Computed values

Q: What does ωB97M-V/SMD//B3LYP-D4 with no outer waters give for [Zr(C4H4O5)(OH)2(H2O)2] in aqueous solution (distorted pentagonal bipyramidal, singlet, ligand bound by 1 alcohol OH and 2 carboxyl O, protonated at coordinated alcohol O; ligand, in any protonation state: L-malate)?
A: The max. WBI(Zr–OH2) is 0.33.